capacitor stack at 0 V (film: wurtzite Zn0.67Mg0.33O (0001), both electrodes: Re (0001)), 8 cation planes thick, ordered alloy with zigzag chains of the rarer cation, hcp Re strained to fit the film, single domain, at the interface that the polarization points away from / r2SCAN+rVV10 (remark: not checked against measurements; an interface reacted) / N_contacts/A for Mg(film)–Re(electrode) 11.0 per nm² / shortest Mg(film)–Re(electrode) distance 3.01 Å / average contact length d_avg from magnesium in the film to rhenium in the electrode 3.07 Å